Simulation summary

bare C54-phase TiSi2(001), surface Ti atom (bonded to 8 Si, and to F of the adsorbate; 0.1 Å above the adsorbate-free surface's top heavy atom; one of 2 alike) beside intact adsorbed BF3, adsorbate coverage of 0.64 per nm²
functional: r2SCAN on r2SCAN+rVV10 geometries
remark: the thin slab distorts; the surface is metastable, as it has a lower form
ground-state Bader charge of Ti: 1.34 e
Bader charge of Ti with the core hole (hole charge included): 0.94 e

clean TiN(100), surface Ti atom (bonded to 5 N, and to C of the adsorbate; level with the adsorbate-free surface's top heavy atom) beside intact adsorbed MeCHO, adsorbate coverage of 0.86 per nm²
functional: r2SCAN on r2SCAN+rVV10 geometries
ground-state Bader charge of Ti: 1.89 e
Bader charge of Ti with the core hole (hole charge included): 1.51 e

bare, unpassivated (101) surface of the anatase polymorph of TiO2, surface Ti atom (bonded to 5 O, and to Cl of the adsorbate; 0.7 Å below the adsorbate-free surface's top heavy atom; one of 3 alike) beside the adsorbed product of the step HfCl4 → HfCl3* + Cl*, adsorbate coverage of 0.86 per nm²
functional: r2SCAN on r2SCAN+rVV10 geometries
remark: the product may have lower forms; less sure, as electrons probably drifted into a level that the hole pulls down
Bader charge of Ti with the core hole (hole charge included): 2.07 e